Simulation summary

Cd on the Sn site in orthorhombic Y5Ga2Sn (Fmmm) (1 in 4) was studied in DFT-r2SCAN, where its substitution energy equals 1.7 eV. Within DFT-PBEsol, Cd on the Zr site in tetragonal zirconia (P42/nmc) (1 in 16) is found to have a substitution energy of 11.1 eV. Within r2SCAN+D3(BJ), Te on the Se site (site 1 of 3) in monoclinic TaSn3S4Se4 (Pm) (1 in 8) is found to have a substitution energy of 0.5 eV. Within MACE-MPA-0+D3(BJ) (machine-learned potential), Cd on the Ga site in orthorhombic gallium(III) selenide (Imm2) (1 in 18) is found to have a substitution energy of 0.8 eV. Within DFT-PBEsol, Pb on the Bi site (site 1 of 2) in rhombohedral CaBi2RuO6 (R3) (1 in 6) is found to have a substitution energy of -0.1 eV. Within DFT-r2SCAN, Sb substituting for Sn (next to 2 Ge and 2 Sn) in Sn2GeSi (I212121) (1 in 16) (remark: doubtful) is found to have a substitution energy of 0.4 eV. Within rVV10, Pb on the As site in cubic U3As4 (I-43d) (1 in 16) (remark: doubtful: it includes the strain energy of another functional's geometry) is found to have a substitution energy of 2.4 eV. Zr on the Ta site in cubic TaCoNiAl (F-43m) (1 in 8) was studied in DFT-HSE06 (remark: doubtful: it includes the strain energy of another functional's geometry), where its substitution energy equals -7.7 eV. Within PET-OMAD-S (machine-learned potential), Ir substituting for Rh (13-fold site) in YSc2Rh3 (P4/mmm) (1 in 12) is found to have a substitution energy of 0.0 eV. Cu on the Pd site in hexagonal MgHfPd2 (P63/mmc) (1 in 16) was studied in DFT-HSE06, where its substitution energy equals 1.3 eV. Within DFT-r2SCAN, Sb substituting for Te (next to 3 Ta) in TaW3Se6Te2 (P3m1) (1 in 6) (remark: doubtful: it includes the strain energy of another functional's geometry) is found to have a substitution energy of 0.9 eV. Bi on the Ge site in wurtzite-stannite copper cadmium germanium sulfide (1 in 4) was studied in r2SCAN+SOC, where its substitution energy equals 1.8 eV.